First-principles data

HSE06 gives Ir₂NiCu₂Al₅(010) surface (Amm2) (6.3 Å slab) (remark: doubtful: it includes the strain energy of another functional's geometry) an E_surf of 1.50 J m-2.
SevenNet-0 (machine-learned potential) predicts that Sr₂CdO₃(112̄0) surface (P3̄m1) (10.6 Å slab) has an E_surf of 0.91 J m-2.
LDA gives Fe₃As(0001) surface (P6₃/mmc) (6.3 Å slab) (remark: doubtful: it includes the strain energy of another functional's geometry) an E_surf of 1.89 J m-2.
vdW-DF-C09 gives AuSnBi(110) surface (F4̄3m) (12.1 Å slab) an E_surf of 0.72 J m-2.
r²SCAN predicts that the (010) surface of Cd4ZnS3Se2 (Cm) (6.2 Å film) has an E_surf of 0.44 J m-2.
optB88-vdW predicts that HfTi₅In₆(001) surface (Immm) (12.6 Å slab) (remark: doubtful: it includes the strain energy of another functional's geometry) has an E_surf of 1.31 J m-2.
r²SCAN predicts that the (010) surface of K2PbSSe (P21/m) (10.8 Å film) has an E_surf of 0.25 J m-2.
HSE06 predicts that FePd₃Cu(001) surface (Cmcm) (3.9 Å slab) (remark: doubtful: it includes the strain energy of another functional's geometry) has an E_surf of 1.58 J m-2.
WC predicts that the (10-10) surface of Y3Rh2PdIn3 (P-62m) (12.9 Å film) (remark: doubtful: it includes the strain energy of another functional's geometry) has an E_surf of 1.49 J m-2.
HISS predicts that NbW₂Mo(010) surface (Immm) (6.7 Å slab) (remark: doubtful: it includes the strain energy of another functional's geometry) has an E_surf of 3.78 J m-2.
PBEsol gives ZrGe₃(001) surface (Cmcm) (5.7 Å slab) an E_surf of 1.28 J m-2.
r²SCAN gives the (010) surface of Ba2SiO2S2 (P21/m) (6.1 Å film) an E_surf of 0.47 J m-2.
SevenNet-l3i5 (machine-learned potential) predicts that Au₄Ag(110) surface (C2/m) (10.3 Å slab) (remark: doubtful) has an E_surf of 0.92 J m-2.
HISS+SOC predicts that SrCuInSe₃(010) surface (P2₁/m) (4.0 Å slab) (remark: doubtful: it includes the strain energy of another functional's geometry) has an E_surf of 0.28 J m-2.
r²SCAN+SOC gives Ir₂Si(100) surface (Pnma) (13.1 Å slab) (remark: doubtful: it includes the strain energy of another functional's geometry) an E_surf of 2.48 J m-2.
PBEsol gives the (001) surface of La2Pd2Au3 (C2/m) (13.4 Å film) an E_surf of 1.29 J m-2.
LDA predicts that TaNi₂Al₃(110) surface (P4/mmm) (8.1 Å slab) (remark: doubtful: it includes the strain energy of another functional's geometry) has an E_surf of 2.12 J m-2.
HISS+SOC predicts that InSnI₃(001) surface (C2/m) (11.6 Å slab) (remark: doubtful: it includes the strain energy of another functional's geometry) has an E_surf of 0.04 J m-2.
Experimentally, GaAs (F-43m) has a surface energy of 0.76 J/m² ((110) face, fracture surface energy). PBEsol+D3(BJ) gives the (100) surface of GaAs (P42/mnm) (10.4 Å film) (remark: doubtful: it includes the strain energy of another functional's geometry) an E_surf of 0.68 J m-2.
HSE06 predicts that NiCuTe(001) surface (P4/nmm) (5.8 Å slab) (remark: doubtful: it includes the strain energy of another functional's geometry) has an E_surf of 0.41 J m-2.
PET-MAD-S 1.6 (machine-learned potential) predicts that Pd₈CuSi₂(001) surface (Immm) (11.4 Å slab) has an E_surf of 1.48 J m-2.
PBEsol gives Ta₃Al(010) surface (Cmcm) (4.7 Å slab) an E_surf of 2.45 J m-2.
r²SCAN gives RbZnP(112̄0) surface (P6̄m2) (10.1 Å slab) an E_surf of 0.47 J m-2.
HSE06 predicts that the (11-20) surface of LiSrZnF6 (P312) (10.3 Å film) (remark: doubtful: it includes the strain energy of another functional's geometry) has an E_surf of 0.35 J m-2.
HSE12 predicts that the (101) surface of TaNb2Si2 (P4/mbm) (12.3 Å film) (remark: doubtful: it includes the strain energy of another functional's geometry) has an E_surf of 2.77 J m-2.
r²SCAN predicts that Ba₆Sr₈Ca(0001) surface (R3̄) (8.5 Å slab) has an E_surf of 0.39 J m-2.
HSE06 predicts that the (110) surface of Sc3RuPt2 (P4/mmm) (4.6 Å film) (remark: doubtful: it includes the strain energy of another functional's geometry) has an E_surf of 1.63 J m-2.
r²SCAN predicts that AgTeSe₄(110) surface (P2/c) (11.9 Å slab) (remark: doubtful: it includes the strain energy of another functional's geometry) has an E_surf of 0.06 J m-2.
LDA gives AgIn₅(110) surface (P4/mmm) (6.9 Å slab) (remark: doubtful: it includes the strain energy of another functional's geometry) an E_surf of 0.63 J m-2.
r²SCAN+SOC predicts that Ga₂Al₂NP₃(010) surface (Cm) (3.7 Å slab) has an E_surf of 0.66 J m-2.
WC predicts that Hf₆PtP₂(101̄0) surface (P6̄2m) (12.7 Å slab) (remark: doubtful: it includes the strain energy of another functional's geometry) has an E_surf of 1.81 J m-2.
PET-OMat-S (machine-learned potential) gives hollandite-type MnO₂(110) surface (13.7 Å slab) (remark: not the ground state) an E_surf of 0.72 J m-2.